Simulation summary

compound & symmetry & system & method & computed band gap [eV] \\
\hline
monoclinic ordered Ge$_{0.4375}$Si$_{0.5625}$ & Pm & biaxially strained by +2.4% in the (010) plane & PBE0@PBE & 1.51 \\
trigonal ordered Ga$_{0.5}$Al$_{0.5}$As & P3m1 & - & GW (G0W0@PBE) & 1.08 \\